Simulation summary

- InGaZnO4, struck O lattice atom, layered, Ga/Zn-ordered structure, axes b < a < c, bonded to 1 Ga and 3 In, 182-atom cell at 0 K, kicked along [-1 0.76 0.51], 20° from pointing at a bonded neighbour, on a line that passes 0.8 Å from the In atom 2.1 Å ahead, one trajectory after a recoil of 29.7 eV: r2SCAN molecular dynamics (remark: may be off, as a trajectory didn't conserve energy well) minimum In–In distance reached in the cell 2.60 Å, shortest In-O interatomic distance in the supercell during the trajectory 1.33 Å, shortest In-Zn interatomic distance in the supercell during the trajectory 2.78 Å, minimum O–O distance reached in the cell 1.25 Å, shortest O-Zn interatomic distance in the supercell during the trajectory 1.59 Å, minimum Zn–Zn distance reached in the cell 2.75 Å